When cleavage of fluorine from surface-bound Al(C₂H₅)F₂, with Al(C₂H₅)F and F both staying adsorbed, on RuAl(100) terminated by aluminum is calculated with rev-vdW-DF2 (remark: this method missed its lab check), the transition-state energy relative to the adsorbed reactant is 1.06 eV and the Ea,app (from the gas-phase reactant) is -1.44 eV. We ran RPBE//rev-vdW-DF2 on the dissociation of RuO(hfac)* into RuO* and hfac* on Ru(0001) (hfac: hexafluoroacetylacetonate) and found that its transition-state energy relative to the adsorbed reactant is 0.61 eV. We ran rev-vdW-DF2 on loss of one H atom from adsorbed PH₂ to the surface, forming PH* and H*, on Si-terminated MoSi₂(112) in the tetragonal phase (remark: this method missed its lab check) and found that its transition-state energy relative to the adsorbed reactant is 0.56 eV. We ran rev-vdW-DF2 on the surface reaction CH₃Cl(ads) → CH₃(ads) + Cl(ads) on C49-TiSi₂(021) with Si termination (lattice parameters a < c < b) (remark: this method missed its lab check) and found that its transition-state energy relative to the adsorbed reactant is 0.45 eV and its Ea,app (from the gas-phase reactant) is 0.17 eV.